Q: What does r2SCAN ΔSCF on r2SCAN+rVV10 geometries give for a surface Zn atom (bonded to 3 O, and to O of the adsorbate; 1.1 Å below the adsorbate-free surface's top heavy atom; one of 2 alike) beside the adsorbed product of the step OH* + AcOH → OAc* + H2O on hydroxylated (0001) surface of wurtzite ZnO with 5.6 bridging OH groups per nm² (areal coverage of 0.92 per square nanometer) (remark: the slab has an unscreened polarization field; the product may have lower forms)?
A: The final-state contribution to the Zn 2p3/2 core-level shift relative to the substrate peak is 0.35 eV.